Calculated properties

Crystal, Space group, Method, Result
Li₄Fe₂SiO₇, No. 2, r2SCAN+U, E_f -2.25 eV atom⁻¹
FePCl₈, No. 57, r2SCAN+U+rVV10, ΔE_hull 0.0 meV per atom; mass density 2.22 g/cc
Y₂Pt₆P, No. 166, DFT-r2SCAN, avg. Bader charge (Y) 1.86 e; avg. Bader charge (Pt) -0.67 e; avg. Bader charge (P) 0.28 e
Li₂SrSiTe₄, No. 121, r2SCAN+rVV10 shifted to the HSE06 gap, refractive index extrapolated to infinite wavelength 2.55; ε_inf 6.48; 589 nm refractive index 2.78; long-wavelength Δn 0.072; double refraction for 589 nm light 0.096; optical absorption edge at 1 μm⁻¹ (direct transitions only) 2.62 eV